Calculated properties

Task: estimate the PET-OMat-S (machine-learned potential) result for SnGe2O6 in C2 (+2.4% biaxial strain in the (001) plane).
Answer: E_strained − E_unstrained 2.821 meV atom⁻¹ and average in-plane stress (σxx + σyy)/2 (tensile > 0) 1.147 GPa

Task: estimate the DFT-PBEsol result for rhombohedral Al4C3.
Answer: calculated min. direct gap 1.921 eV

Q: What does PET-OMat-S (machine-learned potential) give for Mn2Sr3Ba3N6 in P-6, No. 174 (+1.5% biaxial strain in the (0001) plane)?
A: The mean atomic volume is 22.5 Å3/atom.

Task: estimate the DFT-PBEsol result for CuCo in P4/mmm, No. 123.
Answer: mean atomic volume 10.9 Å3/atom

Task: estimate the DFT-PBEsol result for CuSbC2O6 in R-3, No. 148 (at 4.5 GPa).
Answer: hole conductivity effective mass (directional harmonic mean) 2.287 m_0

Task: estimate the DFT-PBE result for Nb2TaN3 in C2/m, No. 12 (at 5 GPa).
Answer: DOS within ~0.4 eV of EF 0.405 states/eV per atom

Task: estimate the DFT-r2SCAN result for Pb7Se6Te in C2/m, No. 12 (remark: doubtful).
Answer: me* 0.15 m_0

Task: estimate the PBE+D3(BJ) result for SnTiSSe3 in P3m1.
Answer: mean atomic volume 22.4 Å3/atom